First-principles data

Compound & Space group & Method & Result \\
\hline
intermetallic CaGa$_2$Al$_4$ & Cmmm, No. 65 & r²SCAN & interband imaginary permittivity ε″ at 0.5 eV 66; interband imaginary permittivity ε″ at 0.75 eV 36; interband imaginary permittivity ε″ at 1 eV 30; interband imaginary permittivity ε″ at 1.25 eV 34; interband imaginary permittivity ε″ at 1.5 eV 40; interband imaginary permittivity ε″ at 2 eV 32 \\
magnesium palladium arsenide MgPd$_5$As & P4/mmm, No. 123 & r²SCAN & interband imaginary permittivity ε″ at 0.5 eV 38; interband imaginary permittivity ε″ at 0.75 eV 30; interband imaginary permittivity ε″ at 1 eV 26; interband imaginary permittivity ε″ at 1.25 eV 39; interband imaginary permittivity ε″ at 1.5 eV 35; interband imaginary permittivity ε″ at 2 eV 23 \\
intermetallic La$_5$Al$_4$ & C2/m, No. 12 & r²SCAN & interband imaginary permittivity ε″ at 3 eV 11; interband imaginary permittivity ε″ at 5 eV 6.5 \\
strontium silver gold silicide Sr$_2$AgAu$_4$Si$_3$ & P$\bar{4}$m2, No. 115 & r²SCAN & interband imaginary permittivity ε″ at 0.5 eV 60; interband imaginary permittivity ε″ at 0.75 eV 28; interband imaginary permittivity ε″ at 1 eV 17; interband imaginary permittivity ε″ at 1.25 eV 15; interband imaginary permittivity ε″ at 1.5 eV 15; interband imaginary permittivity ε″ at 2 eV 15 \\
Ba2Pd2Sn & C2/c & r²SCAN & interband imaginary permittivity ε″ at 3 eV 8.0; interband imaginary permittivity ε″ at 5 eV 5.5 \\
Sr2RhPtN & P4/mmm & r²SCAN & interband imaginary permittivity ε″ at 3 eV 8.5; interband imaginary permittivity ε″ at 5 eV 3.7 \\
nickel tin phosphide Ni$_2$SnP & Pnma, No. 62 & r²SCAN & interband imaginary permittivity ε″ at 3 eV 13; interband imaginary permittivity ε″ at 5 eV 9.6 \\
intermetallic Sc$_2$VCo$_3$ & R$\bar{3}$m, No. 166 & r²SCAN & interband imaginary permittivity ε″ at 0.5 eV 46; interband imaginary permittivity ε″ at 0.75 eV 36; interband imaginary permittivity ε″ at 1 eV 34; interband imaginary permittivity ε″ at 1.25 eV 36; interband imaginary permittivity ε″ at 1.5 eV 31; interband imaginary permittivity ε″ at 2 eV 25 \\
La2Zn4InAl3 & P-4m2 & r²SCAN & interband imaginary permittivity ε″ at 3 eV 17; interband imaginary permittivity ε″ at 5 eV 8.3 \\
LaPd6Ge4 & P-6m2 & r²SCAN & interband imaginary permittivity ε″ at 0.5 eV 74; interband imaginary permittivity ε″ at 0.75 eV 53; interband imaginary permittivity ε″ at 1 eV 34; interband imaginary permittivity ε″ at 1.25 eV 25; interband imaginary permittivity ε″ at 1.5 eV 23; interband imaginary permittivity ε″ at 2 eV 17 \\
intermetallic ScPdPt & P6$_3$/mmc, No. 194 & r²SCAN & interband imaginary permittivity ε″ at 3 eV 19; interband imaginary permittivity ε″ at 5 eV 11 \\
Sr4Sb3 & I-43d & r²SCAN+rVV10 & interband imaginary permittivity ε″ at 3 eV 9.7; interband imaginary permittivity ε″ at 5 eV 9.3 \\
intermetallic Ba$_6$Ag$_5$ & Immm, No. 71 & r²SCAN & interband imaginary permittivity ε″ at 0.5 eV 44; interband imaginary permittivity ε″ at 0.75 eV 26; interband imaginary permittivity ε″ at 1 eV 15; interband imaginary permittivity ε″ at 1.25 eV 11; interband imaginary permittivity ε″ at 1.5 eV 6.9; interband imaginary permittivity ε″ at 2 eV 3.3 \\
InSn2Bi & I-42d & r²SCAN+rVV10 & interband imaginary permittivity ε″ at 3 eV 18; interband imaginary permittivity ε″ at 5 eV 6.2 \\
intermetallic Ni$_2$AuIn & P4/mmm, No. 123 & r²SCAN & interband imaginary permittivity ε″ at 3 eV 11; interband imaginary permittivity ε″ at 5 eV 8.3 \\
intermetallic ZrNi$_4$Sn & F$\bar{4}$3m, No. 216 & r²SCAN & interband imaginary permittivity ε″ at 0.5 eV 59; interband imaginary permittivity ε″ at 0.75 eV 43; interband imaginary permittivity ε″ at 1 eV 37; interband imaginary permittivity ε″ at 1.25 eV 59; interband imaginary permittivity ε″ at 1.5 eV 39; interband imaginary permittivity ε″ at 2 eV 27 \\
intermetallic Li$_2$AgSn & Fm$\bar{3}$m, No. 225 & r²SCAN & interband imaginary permittivity ε″ at 3 eV 10; interband imaginary permittivity ε″ at 5 eV 3.5 \\
Cu6Zn2Si & C2/m & r²SCAN & interband imaginary permittivity ε″ at 0.5 eV 87; interband imaginary permittivity ε″ at 0.75 eV 40; interband imaginary permittivity ε″ at 1 eV 30; interband imaginary permittivity ε″ at 1.25 eV 17; interband imaginary permittivity ε″ at 1.5 eV 10; interband imaginary permittivity ε″ at 2 eV 9.8 \\
niobium phosphide Nb$_3$P$_2$ & Pnma, No. 62 & r²SCAN & interband imaginary permittivity ε″ at 0.5 eV 78; interband imaginary permittivity ε″ at 0.75 eV 59; interband imaginary permittivity ε″ at 1 eV 42; interband imaginary permittivity ε″ at 1.25 eV 36; interband imaginary permittivity ε″ at 1.5 eV 28; interband imaginary permittivity ε″ at 2 eV 23 \\
lanthanum palladium platinum silicide La$_2$Pd$_2$Pt$_4$Si & I4/mmm, No. 139 & r²SCAN & interband imaginary permittivity ε″ at 0.5 eV 63; interband imaginary permittivity ε″ at 0.75 eV 43; interband imaginary permittivity ε″ at 1 eV 32; interband imaginary permittivity ε″ at 1.25 eV 31; interband imaginary permittivity ε″ at 1.5 eV 27; interband imaginary permittivity ε″ at 2 eV 17 \\
intermetallic Sr$_3$Rh$_2$Sn$_4$ & C2/m, No. 12 & r²SCAN & interband imaginary permittivity ε″ at 3 eV 10; interband imaginary permittivity ε″ at 5 eV 5.7 \\
intermetallic Sc$_4$Ru$_2$PdZn & R$\bar{3}$m, No. 166 & r²SCAN & interband imaginary permittivity ε″ at 0.5 eV 69; interband imaginary permittivity ε″ at 0.75 eV 49; interband imaginary permittivity ε″ at 1 eV 45; interband imaginary permittivity ε″ at 1.25 eV 36; interband imaginary permittivity ε″ at 1.5 eV 20; interband imaginary permittivity ε″ at 2 eV 13 \\
intermetallic Rh$_5$AuIn$_4$ & P4/mmm, No. 123 & r²SCAN & interband imaginary permittivity ε″ at 0.5 eV 47; interband imaginary permittivity ε″ at 0.75 eV 36; interband imaginary permittivity ε″ at 1 eV 33; interband imaginary permittivity ε″ at 1.25 eV 29; interband imaginary permittivity ε″ at 1.5 eV 24; interband imaginary permittivity ε″ at 2 eV 18 \\
Pd3Pt4Zn & C2/m & r²SCAN & interband imaginary permittivity ε″ at 3 eV 11; interband imaginary permittivity ε″ at 5 eV 5.1 \\